First-principles data

According to MACE-MPA-0 (machine-learned potential), NiCu₂Sn₂ in P-6m2 (sheared by +3.6% between the [1-100] and [0001] axes) (remark: without LO-TO splitting) has a maximum zone-center phonon frequency (no LO-TO splitting) of 221 cm⁻¹.
At the rVV10 level, Ti₄S₅Se₃ in Pm (remark: without LO-TO splitting) shows a maximum zone-center phonon frequency (no LO-TO splitting) of 354 cm⁻¹.
According to HSE12s, CuSn2GaO4 in C2/m (+3% uniaxial strain along [001]) (remark: without LO-TO splitting) has a maximum zone-center phonon frequency (no LO-TO splitting) of 660 cm⁻¹.
At the r2SCAN level, ZnLaAg2 in R-3m (remark: without LO-TO splitting) shows a maximum zone-center phonon frequency (no LO-TO splitting) of 153 cm⁻¹.